[r²SCAN+U shifted to the HSE06 gap] trigonal AcCr(PO4)2 in P-3: onset of direct absorption at 1 per μm = 5.49 eV, computed onset above band gap = 0.11 eV, onset of direct absorption at 10 per μm = 6.52 eV, direct absorption at 589 nm = 0.00 per μm, efficiency of an ideal solar cell 0.5 μm thick by direct absorption = 0.0 %
[r²SCAN+rVV10 shifted to the HSE06 gap] monoclinic C7H8KNO3 in P21/c: onset of direct absorption at 1 per μm = 4.23 eV, computed onset above band gap = 0.04 eV, onset of direct absorption at 10 per μm = 4.25 eV, direct absorption at 589 nm = 0.00 per μm, efficiency of an ideal solar cell 0.5 μm thick by direct absorption = 0.0 %
[r²SCAN+U+rVV10 shifted to the HSE06 gap] monoclinic Ti2VCl6 in C2/m: onset of direct absorption at 1 per μm = 2.78 eV, computed onset above band gap = 0.12 eV, onset of direct absorption at 10 per μm = 2.84 eV, direct absorption at 589 nm = 0.00 per μm, efficiency of an ideal solar cell 0.5 μm thick by direct absorption = 5.8 %
[r²SCAN+rVV10 shifted to the HSE06 gap] monoclinic C12H13CdNO6S2 in P21: onset of direct absorption at 1 per μm = 5.01 eV, computed onset above band gap = 0.05 eV, onset of direct absorption at 10 per μm = 5.23 eV, direct absorption at 589 nm = 0.00 per μm, efficiency of an ideal solar cell 0.5 μm thick by direct absorption = 0.0 %
[r²SCAN+U shifted to the HSE06 gap] KCaCeBr6 in P-31c: onset of direct absorption at 1 per μm = 6.24 eV, computed onset above band gap = 1.41 eV, onset of direct absorption at 10 per μm = 7.19 eV, direct absorption at 589 nm = 0.00 per μm, efficiency of an ideal solar cell 0.5 μm thick by direct absorption = 0.0 %
[r²SCAN+U shifted to the HSE06 gap] trigonal TlSrUCl6 in P-31c: onset of direct absorption at 1 per μm = 3.12 eV, computed onset above band gap = 0.01 eV, onset of direct absorption at 10 per μm = 3.46 eV, direct absorption at 589 nm = 0.00 per μm, efficiency of an ideal solar cell 0.5 μm thick by direct absorption = 3.2 %
[r²SCAN+rVV10 shifted to the HSE06 gap] triclinic Na5H29I2O24 in P-1: onset of direct absorption at 1 per μm = 4.74 eV, computed onset above band gap = 0.85 eV, onset of direct absorption at 10 per μm = 5.35 eV, direct absorption at 589 nm = 0.00 per μm, efficiency of an ideal solar cell 0.5 μm thick by direct absorption = 0.0 %
[r²SCAN shifted to the HSE06 gap] trigonal KAgPtF6 in P-31c: onset of direct absorption at 1 per μm = 4.15 eV, computed onset above band gap = 0.20 eV, onset of direct absorption at 10 per μm = 4.29 eV, direct absorption at 589 nm = 0.00 per μm, efficiency of an ideal solar cell 0.5 μm thick by direct absorption = 0.0 %
[r²SCAN shifted to the HSE06 gap] orthorhombic Sr3TeO4Br2 in Amm2: onset of direct absorption at 1 per μm = 5.32 eV, computed onset above band gap = 0.74 eV, onset of direct absorption at 10 per μm = 5.50 eV, direct absorption at 589 nm = 0.00 per μm, efficiency of an ideal solar cell 0.5 μm thick by direct absorption = 0.0 %
[r²SCAN+U shifted to the HSE06 gap] rhombohedral LaCeAl2O6 in R32: onset of direct absorption at 1 per μm = 4.48 eV, computed onset above band gap = 0.89 eV, onset of direct absorption at 10 per μm = 6.56 eV, direct absorption at 589 nm = 0.00 per μm, efficiency of an ideal solar cell 0.5 μm thick by direct absorption = 0.3 %
[r²SCAN shifted to the HSE06 gap] hexagonal SrYSi4N7 in P63mc: onset of direct absorption at 1 per μm = 4.72 eV, computed onset above band gap = 0.56 eV, onset of direct absorption at 10 per μm = 5.31 eV, direct absorption at 589 nm = 0.00 per μm, efficiency of an ideal solar cell 0.5 μm thick by direct absorption = 0.0 %
[r²SCAN shifted to the HSE06 gap] KTiHF6 in P1: onset of direct absorption at 1 per μm = 7.15 eV, computed onset above band gap = 0.01 eV, onset of direct absorption at 10 per μm = 7.51 eV, direct absorption at 589 nm = 0.00 per μm, efficiency of an ideal solar cell 0.5 μm thick by direct absorption = 0.0 %
[r²SCAN+rVV10 shifted to the HSE06 gap] orthorhombic Re2O7 in P212121: onset of direct absorption at 1 per μm = 4.18 eV, computed onset above band gap = 0.04 eV, onset of direct absorption at 10 per μm = 4.45 eV, direct absorption at 589 nm = 0.00 per μm, efficiency of an ideal solar cell 0.5 μm thick by direct absorption = 0.0 %
[r²SCAN+rVV10 shifted to the HSE06 gap] monoclinic C12H7N3OS in Cc: onset of direct absorption at 1 per μm = 3.91 eV, computed onset above band gap = 0.02 eV, onset of direct absorption at 10 per μm = 3.93 eV, direct absorption at 589 nm = 0.00 per μm, efficiency of an ideal solar cell 0.5 μm thick by direct absorption = 0.1 %
[r²SCAN+rVV10 shifted to the HSE06 gap] rhombohedral KGdS2 in R-3m: onset of direct absorption at 1 per μm = 3.57 eV, computed onset above band gap = 0.33 eV, onset of direct absorption at 10 per μm = 3.88 eV, direct absorption at 589 nm = 0.00 per μm, efficiency of an ideal solar cell 0.5 μm thick by direct absorption = 1.3 %
[r²SCAN shifted to the HSE06 gap] monoclinic LuP3O9 in Cc: onset of direct absorption at 1 per μm = 8.42 eV, computed onset above band gap = 0.78 eV, onset of direct absorption at 10 per μm = 9.17 eV, direct absorption at 589 nm = 0.00 per μm, efficiency of an ideal solar cell 0.5 μm thick by direct absorption = 0.0 %
[r²SCAN+rVV10 shifted to the HSE06 gap] tetragonal Rb3SbO4 in I-42m: onset of direct absorption at 1 per μm = 4.76 eV, computed onset above band gap = 0.62 eV, onset of direct absorption at 10 per μm = 5.10 eV, direct absorption at 589 nm = 0.00 per μm, efficiency of an ideal solar cell 0.5 μm thick by direct absorption = 0.0 %
[r²SCAN+U shifted to the HSE06 gap] trigonal BaV2F6 in P-31m: onset of direct absorption at 1 per μm = 5.01 eV, computed onset above band gap = 1.57 eV, onset of direct absorption at 10 per μm = 5.98 eV, direct absorption at 589 nm = 0.00 per μm, efficiency of an ideal solar cell 0.5 μm thick by direct absorption = 0.0 %
[r²SCAN shifted to the HSE06 gap] orthorhombic Bi6Cr2O15 in Ccc2: onset of direct absorption at 1 per μm = 3.56 eV, computed onset above band gap = 0.12 eV, onset of direct absorption at 10 per μm = 3.75 eV, direct absorption at 589 nm = 0.00 per μm, efficiency of an ideal solar cell 0.5 μm thick by direct absorption = 1.1 %
[r²SCAN+U shifted to the HSE06 gap] monoclinic NaUBr5 in C2/c: onset of direct absorption at 1 per μm = 3.78 eV, computed onset above band gap = 0.58 eV, onset of direct absorption at 10 per μm = 4.08 eV, direct absorption at 589 nm = 0.00 per μm, efficiency of an ideal solar cell 0.5 μm thick by direct absorption = 0.6 %
[r²SCAN shifted to the HSE06 gap] rhombohedral InZr2(PO4)3 in R-3c: onset of direct absorption at 1 per μm = 5.19 eV, computed onset above band gap = 0.04 eV, onset of direct absorption at 10 per μm = 5.29 eV, direct absorption at 589 nm = 0.00 per μm, efficiency of an ideal solar cell 0.5 μm thick by direct absorption = 0.0 %
[r²SCAN shifted to the HSE06 gap] monoclinic LaTiNbO6 in C2: onset of direct absorption at 1 per μm = 5.10 eV, computed onset above band gap = 0.18 eV, onset of direct absorption at 10 per μm = 5.21 eV, direct absorption at 589 nm = 0.00 per μm, efficiency of an ideal solar cell 0.5 μm thick by direct absorption = 0.0 %
[r²SCAN+rVV10 shifted to the HSE06 gap] rhombohedral Rb4CdBr6 in R-3c: onset of direct absorption at 1 per μm = 4.69 eV, computed onset above band gap = 0.19 eV, onset of direct absorption at 10 per μm = 5.13 eV, direct absorption at 589 nm = 0.00 per μm, efficiency of an ideal solar cell 0.5 μm thick by direct absorption = 0.0 %
[r²SCAN shifted to the HSE06 gap] trigonal Tl2Sn2Si2O7 in P-3m1: onset of direct absorption at 1 per μm = 3.70 eV, computed onset above band gap = 0.67 eV, onset of direct absorption at 10 per μm = 4.03 eV, direct absorption at 589 nm = 0.00 per μm, efficiency of an ideal solar cell 0.5 μm thick by direct absorption = 0.4 %
[r²SCAN shifted to the HSE06 gap] CdUO4 in Cmmm: onset of direct absorption at 1 per μm = 4.02 eV, computed onset above band gap = 0.16 eV, onset of direct absorption at 10 per μm = 4.44 eV, direct absorption at 589 nm = 0.00 per μm, efficiency of an ideal solar cell 0.5 μm thick by direct absorption = 0.0 %
[r²SCAN shifted to the HSE06 gap] orthorhombic NaB3O5 in Pna21: onset of direct absorption at 1 per μm = 8.57 eV, computed onset above band gap = 0.60 eV, onset of direct absorption at 10 per μm = 9.06 eV, direct absorption at 589 nm = 0.00 per μm, efficiency of an ideal solar cell 0.5 μm thick by direct absorption = 0.0 %
[r²SCAN+rVV10 shifted to the HSE06 gap] triclinic KLiSn2Cl6 in P1: onset of direct absorption at 1 per μm = 4.19 eV, computed onset above band gap = 0.22 eV, onset of direct absorption at 10 per μm = 4.57 eV, direct absorption at 589 nm = 0.00 per μm, efficiency of an ideal solar cell 0.5 μm thick by direct absorption = 0.0 %
[r²SCAN+rVV10 shifted to the HSE06 gap] C12H10N2O7S2Zn2 in P-1: onset of direct absorption at 1 per μm = 3.43 eV, computed onset above band gap = 0.10 eV, onset of direct absorption at 10 per μm = 4.15 eV, direct absorption at 589 nm = 0.00 per μm, efficiency of an ideal solar cell 0.5 μm thick by direct absorption = 1.3 %
[r²SCAN shifted to the HSE06 gap] monoclinic Na2BeB2O5 in C2/c: onset of direct absorption at 1 per μm = 7.16 eV, computed onset above band gap = 0.40 eV, onset of direct absorption at 10 per μm = 8.29 eV, direct absorption at 589 nm = 0.00 per μm, efficiency of an ideal solar cell 0.5 μm thick by direct absorption = 0.0 %
[r²SCAN+rVV10 shifted to the HSE06 gap] orthorhombic Cs2MgGeS4 in Fddd: onset of direct absorption at 1 per μm = 4.31 eV, computed onset above band gap = 0.40 eV, onset of direct absorption at 10 per μm = 4.58 eV, direct absorption at 589 nm = 0.00 per μm, efficiency of an ideal solar cell 0.5 μm thick by direct absorption = 0.0 %
[r²SCAN+rVV10 shifted to the HSE06 gap] trigonal NaAgHfCl6 in P-31c: onset of direct absorption at 1 per μm = 4.51 eV, computed onset above band gap = 0.06 eV, onset of direct absorption at 10 per μm = 4.55 eV, direct absorption at 589 nm = 0.00 per μm, efficiency of an ideal solar cell 0.5 μm thick by direct absorption = 0.0 %
[r²SCAN+rVV10 shifted to the HSE06 gap] RbGa3Cl8 in C2/m: onset of direct absorption at 1 per μm = 5.19 eV, computed onset above band gap = 0.11 eV, onset of direct absorption at 10 per μm = 5.23 eV, direct absorption at 589 nm = 0.00 per μm, efficiency of an ideal solar cell 0.5 μm thick by direct absorption = 0.0 %